Simulation summary

ZrTaSi2 (Pmm2), on the lattice of TiTaSi2 / DFT-PBE / avg. NN distance rNN: 2.594 Å / avg. NN distance at the Zr site (12 neighbors): 2.817 Å
SbFeO3 (R3c), +1% biaxial strain in the (0001) plane, other dimensions held / DFT-PBEsol / avg. NN distance rNN: 1.954 Å / minimum first-shell distance around Fe: 1.923 Å / distance from iron to the furthest atom in its first coordination sphere: 2.160 Å
GeSi11 (Cm), on the lattice of SnSi11 / DFT-PBE / avg. NN distance rNN: 2.402 Å / avg. NN distance at the Ge site (4 neighbors): 2.441 Å
Cd2ZnTe3 (Imm2), -3% biaxial strain in the (010) plane, other dimensions held / DFT-PBEsol / avg. NN distance rNN: 2.639 Å / minimum first-shell distance around Zn: 2.581 Å / distance from zinc to the furthest atom in its first coordination sphere: 2.594 Å
germanium(IV) sulfide (GeS2) (Ibam), +2.4% biaxial strain in the (001) plane, other dimensions held / r2SCAN+D3(BJ) / avg. NN distance rNN: 2.228 Å / minimum first-shell distance around Ge: 2.228 Å / distance from germanium to the furthest atom in its first coordination sphere: 2.228 Å
HgBa2CoO4 (P4/mmm), +1.5% uniaxial strain along [100], other dimensions held / DFT-PBEsol / avg. NN distance rNN: 2.150 Å / minimum first-shell distance around Co: 1.876 Å / distance from cobalt to the furthest atom in its first coordination sphere: 1.904 Å
NiCuZn2 (Pmmm), +2.4% biaxial strain in the (010) plane, other dimensions held / DFT-PBE / avg. NN distance rNN: 2.589 Å / minimum first-shell distance around Cu: 2.630 Å / distance from copper to the furthest atom in its first coordination sphere: 2.782 Å
YNbN2S (P-6m2), +1% uniaxial strain along [0001], other dimensions held / DFT-PBEsol / avg. NN distance rNN: 2.191 Å / minimum first-shell distance around S: 2.790 Å / distance from sulfur to the furthest atom in its first coordination sphere: 2.907 Å
CrFeBr4, nanosheet / DFT-PBEsol (remark: not the ground state) / avg. NN distance rNN: 2.560 Å / thickness t measured between outermost atomic centres: 2.967 Å / lattice parameter a: 3.670 Å / lattice parameter b: 6.335 Å / avg. NN distance at the Cr site (6 neighbors): 2.566 Å
NaSbBr4, nanosheet, on the lattice of AgSbBr4 / DFT-PBEsol / avg. NN distance rNN: 2.806 Å / thickness t measured between outermost atomic centres: 3.341 Å / avg. NN distance at the Na site (6 neighbors): 2.918 Å
BN (Fmm2), +1.5% biaxial strain in the (010) plane, other dimensions held / rev-vdW-DF2 / avg. NN distance rNN: 1.471 Å / minimum first-shell distance around N: 1.471 Å / distance from nitrogen to the furthest atom in its first coordination sphere: 1.471 Å
PZO (PbZrO3) (Amm2), -3% biaxial strain in the (001) plane, other dimensions held / DFT-PBE / avg. NN distance rNN: 2.091 Å / minimum first-shell distance around Zr: 2.004 Å / distance from zirconium to the furthest atom in its first coordination sphere: 2.199 Å